Q: What does RPA+ on HSE06's orbitals give for W(i) migration in ZnS (zinc-blende, q = 0) (remark: The program warned of excitonic_instability at the lowest form or on the highest hop, so an electronic state may not be the lowest; At the highest saddle the closed shell isn't the lowest electronic state; If the spin changes on the way, to 4 unpaired electrons, the barrier in r2SCAN could be as low as 0.61 eV; If the spin changes on the way, to 4 unpaired electrons, the barrier in HSE06 could be as low as 0.64 eV; If the spin changes on the way, to 2 unpaired electrons, the barrier in r2SCAN in the smaller cell could be as low as 0.98 eV; this method missed its lab check)?
A: The migration barrier (in all three dimensions) is 1.54 eV.

Q: What does RPA+ on HSE06's orbitals give for Na(i) migration in Sc2O3 (bixbyite, q = +1) (remark: this method missed its lab check)?
A: The migration barrier (in all three dimensions) is 1.63 eV.